Calculated properties

With SevenNet-l3i5 (machine-learned potential), we obtain for monoclinic ordered Sn$_{0.4}$Ge$_{0.6}$S$_{0.2}$Te$_{0.8}$ [No. 12] a formation energy of -0.16 eV per atom. With PBEsol, we obtain for HgZn3Se3Te [P3m1] (remark: without LO-TO splitting) a highest zone-center phonon of 221 cm⁻¹. Calculations on hexagonal Fe$_{6}$In$_{2}$SnSb [No. 187] (ferromagnetic (11$\bar{2}$0) planes stacked antiferromagnetically) with PBEsol yield a theoretical band gap of 0.00 eV. With r2SCAN, we obtain for Li2BaCd2Ge2 [R-3m] (+2% uniaxial strain along [1-100]) a volume of 23.1 Å³ per atom. With MACE-MPA-0 (machine-learned potential), we obtain for rhombohedral Ge$_{7}$Si$_{6}$C$_{3}$ [No. 160] an elastic constant C44 of 36.02 GPa, a Poisson's ratio (Hill average) of 0.311, a Vickers hardness (empirical estimate) of 5.860 GPa, a longitudinal speed of sound in a polycrystal of 5.846 km/s, a transverse speed of sound in a polycrystal of 3.062 km/s and an elastic Debye temperature of 390.0 K. Calculations on orthorhombic Cu$_{2}$CdGeSe$_{4}$ [No. 39] with PBEsol yield a volume of 22.8 Å³ per atom. With LDA, we obtain for TiTaNbN3 [P3m1] (at 3 GPa) a density of states within about 0.2 eV of the Fermi level of 0.438 states/eV per atom. With r2SCAN+D3(BJ), we obtain for C7H6FN3O4S2 [P1] (+1.2% biaxial strain in the (001) plane) a volume of 11.1 Å³ per atom.